Q: What does r2SCAN with spin–orbit coupling give for KSb<sub>2</sub> (C2/m, No. 12) (remark: The undoped crystal's own electrons and holes change the coefficient by 10 μV/K or more up to 10¹⁹ per cm³ at 600 K and up to 10²⁰ at 900 K, and the second set's often at heavier doping and lower temperature too. Those values, of which some even have their sign reversed, hang on the gap, and on giving electrons and holes the same relaxation time. r2SCAN usually makes a gap too narrow. HSE06 gives these bands a gap of 0.64 eV)?
A: The thermoelectric power of the undoped crystal along its lowest-resistivity direction at 300 K is -477 μV K⁻¹, the thermoelectric power of the undoped crystal along its lowest-resistivity direction at 600 K is -266 μV K⁻¹, the thermoelectric power of the undoped crystal along its lowest-resistivity direction at 900 K is -196 μV K⁻¹, the Seebeck coefficient α without doping (second most conductive axis, T = 300 K) is -217 μV K⁻¹, the Seebeck coefficient α without doping (second most conductive axis, T = 600 K) is -61 μV K⁻¹ and the Seebeck coefficient α without doping (second most conductive axis, T = 900 K) is 8 μV K⁻¹.

Q: What does HSE06 with spin–orbit coupling give for Ag<sub>2</sub>ZnSnTe<sub>3</sub>S (Cm, No. 8)?
A: The thermoelectric power of the undoped crystal at 300 K is -294 μV K⁻¹, the thermoelectric power of the undoped crystal at 600 K is -172 μV K⁻¹ and the thermoelectric power of the undoped crystal at 900 K is -115 μV K⁻¹.

Q: What does r2SCAN with spin–orbit coupling give for ordered Sn<sub>0.5</sub>Ge<sub>0.5</sub>Te (R3m, No. 160) (remark: The undoped crystal's own electrons and holes change the coefficient by 10 μV/K or more up to 10¹⁹ per cm³ at 300 K, up to 10²⁰ at 600 K and up to 10²⁰ at 900 K, and the second set's often at heavier doping and lower temperature too. Those values, of which some even have their sign reversed, hang on the overlap, and on giving electrons and holes the same relaxation time. r2SCAN can close a real gap. HSE06 gives these bands a gap of 0.05 eV)?
A: The intrinsic a-axis thermopower at 300 K is -20 μV K⁻¹, the intrinsic a-axis thermopower at 600 K is -45 μV K⁻¹, the intrinsic a-axis thermopower at 900 K is -54 μV K⁻¹, the intrinsic Seebeck coefficient along the c axis at 300 K is -146 μV K⁻¹, the intrinsic Seebeck coefficient along the c axis at 600 K is -182 μV K⁻¹ and the intrinsic Seebeck coefficient along the c axis at 900 K is -183 μV K⁻¹.

Q: What does HSE06 with spin–orbit coupling give for ScNbIr2Sb2 (Pmn2_1, no. 31)?
A: The thermoelectric power of the undoped crystal at 600 K is -22 μV K⁻¹ and the thermoelectric power of the undoped crystal at 900 K is -42 μV K⁻¹.